trigonal Nb2Au4Cd3 (space group P-3m1) by SOGGA -> formation energy 0.01 eV atom⁻¹
triclinic SrCaSnGeSe4 (space group P-1) by HISS (remark: doubtful: the cells may differ in a second way, such as a distortion that only some of them made, so their differences needn't come from the stated change) -> calculated bandgap energy 1.51 eV
orthorhombic Sn2Pb3Si3 (space group Amm2), ε_biax = -0.75% in the (001) plane by PBEsol (remark: doubtful: the k-mesh, or the interpolation on it, may be too coarse) -> electronic DOS in a window of about ±0.2 eV centered on the Fermi energy 0.151 states/eV per atom
cubic Ti3GaC (space group Pm-3m), ε_biax = +1.5% in the (001) plane by PBEsol -> calculated bandgap energy 0.00 eV
tetragonal Hf2NbGe2 (space group P4/mbm) by PBEsol -> volume 17.6 Å³/atom
cubic NaBaZnBi (space group F-43m) by LAK -> effective mass of electrons 0.19 mₑ
Zn4BiAs2 (space group P1) by PET-OMat-S (machine-learned potential) -> lowest q = 0 optical phonon frequency ν_opt (minus sign if imaginary) 19.26 cm⁻¹
In2Al2BP5 (space group Cm), +2.4% biaxial strain in the (010) plane by GW (G0W0 from r²SCAN) -> calculated lowest direct bandgap 1.603 eV
tetragonal WCo2Pt (space group I-4m2), antiferromagnetic order between adjacent (001) planes by PBEsol -> net magnetic moment μ 0.33 μB per atom
MnFe6Ge (space group P-6m2) by PBEsol+DMFT -> largest screened d-shell local moment in the paramagnetic phase 3.249 μ_B, max. instantaneous d moment 3.504 μ_B
cubic Cs2PoI6 (space group Fm-3m), ε_biax = +4.5% in the (110) plane by PET-MAD-S 1.6 (machine-learned potential) -> strain energy per atom 11.28 meV/atom, average in-plane normal stress (+ tensile, − compressive) 0.748 GPa
tetragonal La3SnN2 (space group I4/mmm) by WC -> electronic DOS in a window of about ±0.2 eV centered on the Fermi energy 0.601 states/eV per atom
MoRh (space group P4/mmm), -2.4% biaxial strain in the (001) plane by MN12-SX -> calculated bandgap energy 0.00 eV [experiment: unstrained MoRh (phase not stated): band gap = 0 eV (a metal, no gap)]
Sn2SeSO10 (space group C2), at 4.5 GPa by PBEsol -> volume 12.9 Å³/atom
orthorhombic MoSb2 (space group Pnnm), in the CrSb2 lattice by PBEsol -> average nearest-neighbour interatomic distance 2.645 angstrom, average Mo-site bond length (6 nearest neighbors) 2.651 angstrom
tetragonal FePt6Hg (space group P4/mmm) by LDA -> net magnetic moment μ 0.52 μB per atom
TiBrI2 (space group Ama2), +3% uniaxial strain along [010] by r2SCAN -> net magnetic moment μ 0.12 μB per atom
tetragonal SiO2 (space group I4/m), in the GeO2 lattice by PBEsol (remark: doubtful) -> harmonic average of the effective mass of holes over crystal directions 4.391 mₑ
PtNi2Ge (space group I-4m2) by LDA -> electronic DOS in a window of about ±0.2 eV centered on the Fermi energy 0.730 states/eV per atom, mean carrier speed at the Fermi energy 3.522 10⁵ m/s
In2Al2PAs3 (space group Cmm2), +3% biaxial strain in the (001) plane by HSE06 -> cell parameter a 8.472 angstrom, b-axis length 8.498 angstrom, c 5.655 angstrom, theoretical density 4.399 g/cc, average nearest-neighbour interatomic distance 2.496 angstrom, minimum first-shell distance around In 2.584 angstrom
orthorhombic VCo4Ga3 (space group Cmmm), Cmmm atomic arrangement with 42% mixed pairs by PBEsol+DMFT -> largest screened d-shell local moment in the paramagnetic phase 0.394 μ_B, max. instantaneous d moment 1.799 μ_B, quasi-particle mass in units of the bare band mass 1.670
tetragonal VPt (space group P4/mmm) by r2SCAN -> electronic DOS in a window of about ±0.2 eV centered on the Fermi energy 0.610 states/eV per atom, mean carrier speed at the Fermi energy 5.023 10⁵ m/s, G_VRH 150.4 GPa, E_Hill 379.1 GPa, stiffness matrix element C11 570.6 GPa, stiffness matrix element C12 72.73 GPa
rhombohedral Zr2NbB6 (space group R-3m), in the NbW2B6 lattice by r2SCAN -> electronic DOS in a window of about ±0.2 eV centered on the Fermi energy 0.188 states/eV per atom
rhombohedral Sc2InS (space group R3m) by MACE-MPA-0 (machine-learned potential) (remark: without LO-TO splitting) -> top zone-centre optical mode 314 cm⁻¹